HSE06 on r2SCAN geometries predicts that an O atom (bonded to 2 Ga and 2 Zn at 1.89 to 2.07 Å) in gallium zinc oxide (amorphous, 1 Ga per 2 Zn) (defect-free, melt-quenched sample 5) (remark: such values missed their lab check; a learned potential made the glass) has a NQCC C_Q for ¹⁷O of 2.60 MHz.

DFT-r2SCAN predicts that an O atom (bonded to 2 In and 1 Ga at 1.86 to 2.19 Å) in indium gallium oxide (amorphous, 1 In per 1 Ga) (defect-free, melt-quenched sample 6) (remark: such values missed their lab check; a learned potential made the glass) has a NQCC C_Q for ¹⁷O of 3.88 MHz and an EFG asymmetry parameter η of 0.22.